First-principles data

| Crystal | Space group | System | Theory | Result | lab value |
|---|---|---|---|---|---|
| TiRh4Al3 | P4/mmm | - | r²SCAN | E_f -1.11 eV per atom | - |
| SrPtAs | P63/mmc | - | r²SCAN | magnetic moment 0.00 μ_B/atom | - |
| NbO2F | Cc | - | r²SCAN | r2SCAN electronic dielectric constant 4.26 | - |
| ZrN | Immm | no spin | r²SCAN | E_f -1.52 eV per atom | ZrN (Fm-3m): formation enthalpy = -87 kcal/mol (298 K) |
| Y2MgCrC2N2 | P63/mmc | - | GGA-PBEsol | E_f -0.78 eV per atom | - |
| NiAu2As2 | P-1 | - | r2SCAN+rVV10 | average volume per atom 16.6 Å^3/atom | - |
| GdSc3O6 | R-3m | - | r²SCAN | E_f -3.59 eV per atom | - |
| FeF3 | Pm-3m | - | r2SCAN+U | E_f -2.63 eV per atom | FeF3 (R-3c): formation enthalpy = -1042 kJ/mol (298 K) |